Simulation summary

Within DFT (r2SCAN), Co5Be3GeSi (R3m) is found to have a crystallographic density Dx of 7.39 g cm⁻³, an energy relative to competing phases of 8 meV/atom, an E_coh per atom of 4.68 eV per atom and a density of states at the Fermi energy of 0.23 per eV per atom. GaMo2ReO8 (Cm) (temperature: 300) was studied in hybrid DFT (HSE06), where its lattice thermal conductivity (LTC) along the highest-LTC direction, HSE06-BTE, 300 K equals 18.72 W/(m K), its mean lattice contribution to the thermal conductivity at room temperature with all elements monoisotopic (Boltzmann equation, HSE06) equals 14.57 W/(m K), its 4ph share of the total scattering rate of heat-carrying phonons at room temperature (HSE06 phonon BTE) equals 2.9 %, its phonon mean free path at 50% cumulative lattice thermal conductivity at room temperature (BTE, HSE06) equals 74.4 nm, its κL along a at room temperature (HSE06, BTE) equals 18.66 W/(m K) and its κ_lat along the b axis at room temperature from the phonon Boltzmann equation in HSE06 equals 16.64 W/(m K). Within hybrid DFT (HSE06), Mg3Al4C4S (P63/mmc) is found to have a calculated smallest direct band-gap energy Eg,dir of 2.61 eV. Bi3Fe2GaO9 (Cc) was studied in r²SCAN+U, where its site magnetic moment (max.) equals 3.90 Bohr magnetons, its saturation magnetization equals 0.00 T and its energetic preference for ferromagnetism over the lowest-lying alternative ordering equals -182 meV per magnetic atom.